Computed values

At the hybrid DFT (HSE06) level, a substitutional P impurity at the C site neighboring a substitutional vanadium impurity at the Si site in 4H-SiC (4H polytype, charge 0, spin 1, on the quasi-cubic site of C and the quasi-cubic site of Si, about C3v symmetry, nucleus: Si with 4 C at 1.84 to 1.93 Å, 2.69 Å from the atom with the most spin, mean of 3 alike) (remark: the isotropic part lacks core polarization) shows a Si-29 contact hyperfine constant of -15.1 MHz and a ²⁹Si anisotropic HFCC A$_{aniso}$ (A∥ = A$_{iso}$ + 2A_aniso) of -0.64 MHz.